GGA-PBEsol run on NbRuRhAl, (110) thin film, ~8 Å thick, outermost Al replaced by Ti finished: density of states within about 0.2 eV of the Fermi level = 0.793 states/eV per atom
MVS run on barium iron niobate (space group #225), neutral Fe monovacancy (V_{Fe}), 40-atom supercell (remark: not the ground state) finished: net spin moment of the cell = 14.07 μB, largest spin moment on one atom = 3.812 μB
HISS+SOC run on (101)-oriented Nb2WSi2 surface (space group #127), 9.3 Å thick (remark: doubtful: it includes the strain energy of another functional's geometry) finished: surface energy = 2.74 J/m2
HSE run on (10-10)-oriented LuIrSn surface (space group #189), 19.3 Å thick (remark: doubtful) finished: density of states within about 0.2 eV of the Fermi level = 0.510 states/eV per atom
GGA-PBEsol run on TaPd2Zn, (110) thin film, ~8 Å thick, outermost Pd replaced by Rh finished: density of states within about 0.2 eV of the Fermi level = 0.758 states/eV per atom
GGA-PBEsol run on (001)-oriented PtNi2B surface (space group #63), 10.5 Å thick finished: surface energy = 2.20 J/m2
r2SCAN+SOC run on WB2 (space group R-3m), (11-20) surface, 7.5 Å film finished: density of states within about 0.2 eV of the Fermi level = 0.420 states/eV per atom
TPSS run on TaNb2N3 (space group #44), neutral Ta monovacancy (V_{Ta}), 24-atom supercell, elemental reference states (remark: doubtful: it includes the strain energy of another functional's geometry) finished: formation energy = 4.12 eV
SevenNet-l3i5+D3(BJ) (machine-learned potential) run on GaSF (space group #156), ultrathin sheet, 4-layer slab finished: cleavage energy = 0.58 J/m2
r2SCAN+D3(BJ) run on Zr2TiPtS8 (space group #10) finished: hole mass (harmonic mean over directions) = 0.817 m_e, median energy of the optical transitions = 3.178 eV
HSE run on Gd2Au2Sn (space group #127) finished: net magnetic moment = 2.90 μB/atom
mTASK run on TlAsF6 (space group R-3), (11-20) surface, 11.3 Å film finished: calculated smallest direct gap = 7.659 eV